DFT (r2SCAN) gives Pt3Pd2Ni4 (space group C2/m, monoclinic) an average atomic basin volume of nickel from Bader analysis of 10.6 Å^3, an average atomic basin volume of palladium from Bader analysis of 14.6 Å^3 and an average atomic basin volume of platinum from Bader analysis of 16.2 Å^3.
DFT (r2SCAN) predicts that GaPd6Sr2P (space group R-3m, rhombohedral) has a rigidity modulus of 24.9 GPa, a Young's modulus of elasticity of 68.8 GPa, a Poisson's ratio of 0.38, a theoretical density of 7.47 g/cm3, a K of 95.5 GPa and a universal elastic anisotropy (A_U) of 1.3.
DFT (r2SCAN) predicts that Y2Ni2Ag (space group Cmmm) has a volume of 19.5 Å3/atom.
DFT (r2SCAN) predicts that KZn(HSO4)(SO4)·2H2O (space group P1) has an energy spacing of the two uppermost valence bands of 0.10 eV.
DFT (r2SCAN) predicts that AuRh4La2As3 (space group P-4m2, tetragonal) has a CIE L* of 75, a redness (a*) of 1, a colour coordinate b* of 0.00 and a chroma C* of 1.
DFT (r2SCAN) predicts that Na2TiB2O6 (space group C2/m, monoclinic) has an average atomic basin volume of sodium from Bader analysis of 8.2 Å^3, an average atomic basin volume of titanium from Bader analysis of 6.7 Å^3, an average atomic basin volume of boron from Bader analysis of 1.5 Å^3 and an average atomic basin volume of oxygen from Bader analysis of 14.4 Å^3.
DFT (r2SCAN) gives Hf2Ti3In (space group Pmc21) a shortest Ti–Ti distance of 2.88 angstrom, a distance between the nearest hafnium and titanium atoms of 2.94 angstrom, a distance between the nearest titanium and indium atoms of 2.94 angstrom and a distance between the nearest hafnium and indium atoms of 3.02 angstrom.
DFT (r2SCAN) gives europium hafnate pyrochlore an energy above the convex hull of 0.0 meV atom⁻¹, an energy of cohesion of 6.92 eV/atom, a theoretical density of 8.70 g/cm3 and a spin-orbit-corrected formation energy per atom of -3.568 eV/atom.
DFT (r2SCAN) gives CaAgSn2 (space group Cmcm) a 4d orbital population per Ag atom (occupied states) of 9.8, an occupied Ag 4d band centre relative to E_F of -5.54 eV, a 5s orbital population per Sn atom (occupied states) of 1.5, an occupied Sn 5s band centre relative to E_F of -7.63 eV, a 5p orbital population per Sn atom (occupied states) of 3.2 and an occupied Sn 5p band centre relative to E_F of -2.88 eV.
r2SCAN+rVV10 shifted to the HSE06 gap gives HfS2Cl2 (space group C2/m, monoclinic) a refractive index (589 nm, 47° from c) of 2.23, a n (E ∥ b, λ = 589 nm) of 2.32 and a 589 nm refractive index along an indicatrix axis inclined at 26° to a of 2.38.
DFT (r2SCAN) predicts that Cu4Pd4La3 (space group Immm, orthorhombic) has a zz component of the Pd electric-field-gradient tensor in its principal axis system of -2.51 ×10²¹ V/m², an electric field gradient asymmetry η at the palladium nucleus of 0.84, a Pd NQCC (absolute value) of 40.0 MHz and a frequency of the uppermost Pd NQR line of 10.9 MHz.
DFT (r2SCAN) predicts that CdCu2O4 (space group I41/amd, tetragonal) has a volume of 12.2 Å3/atom.
DFT (r2SCAN) gives GaAg2SrGe (space group Imm2, orthorhombic) a zz component of the Sr electric-field-gradient tensor in its principal axis system of 2.40 ×10²¹ V/m², an electric field gradient asymmetry η at the strontium nucleus of 0.86, a Sr NQCC (absolute value) of 17.7 MHz, a frequency of the uppermost Sr NQR line of 2.77 MHz, a zz component of the Ga electric-field-gradient tensor in its principal axis system of -3.16 ×10²¹ V/m² and an electric field gradient asymmetry η at the gallium nucleus of 0.79.
DFT (r2SCAN) predicts that GaIn2Cu3Se6 (space group C2, monoclinic) has a r2SCAN band gap without spin-orbit coupling of 0.20 eV.
hybrid DFT (HSE06) gives HfAg3Br8 (space group C222, orthorhombic) a largest sphere-integrated Br moment magnitude of 0.15 Bohr magnetons and a largest sphere-integrated Ag moment magnitude of 0.11 Bohr magnetons.
DFT (r2SCAN) gives Ce2HTe2F (space group P-6m2, hexagonal) a distance between the nearest cerium and fluorine atoms of 2.44 angstrom, a distance between the nearest cerium and hydrogen atoms of 2.44 angstrom and a distance between the nearest cerium and tellurium atoms of 3.27 angstrom.
DFT (r2SCAN) predicts that Ru5Ta2Si (space group Pbam, orthorhombic) has a ΔE_f of -0.51 eV/atom.
DFT (r2SCAN) predicts that TiZrEuSrO6 (space group F-43m, cubic) has a 5d orbital population per Eu atom (occupied states) of 0.8, an occupied Eu 5d band centre relative to E_F of -5.33 eV, a 4f orbital population per Eu atom (occupied states) of 6.9, an occupied Eu 4f band centre relative to E_F of -0.16 eV, a 4d orbital population per Zr atom (occupied states) of 1.8 and an occupied Zr 4d band centre relative to E_F of -6.11 eV.
DFT (r2SCAN) predicts that AlZn3Ca3 (space group Cmcm, orthorhombic) has an optical absorption per unit volume of a small spherical particle in water between 400 and 700 nm of 27 μm²/μm³ and an optical absorption per unit volume of a small spherical particle in water between 700 and 1350 nm of 4.2 μm²/μm³.
DFT (r2SCAN) gives RhNi2Mo (space group Pmm2, orthorhombic) a N(E_F) of 0.69 per eV per atom.
DFT (r2SCAN) gives IrRh2Mo (space group Amm2, orthorhombic) an average atomic basin volume of molybdenum from Bader analysis of 12.2 Å^3, an average atomic basin volume of rhodium from Bader analysis of 14.2 Å^3 and an average atomic basin volume of iridium from Bader analysis of 16.0 Å^3.
r2SCAN+U gives Rb2Ni(SeO4)2·6H2O (space group P21/c, monoclinic) an effective mass of electrons of 0.62 m0.
DFT (r2SCAN) predicts that K2CdPdO4 (space group P2/m) has an effective mass of electrons of 3.60 m0.
DFT (r2SCAN) gives Gd6MoO12 (space group R-3) a m_n* parallel to the (001) plane of 15 m0 and an effective mass of electrons along the crystallographic c axis of 5.0 m0.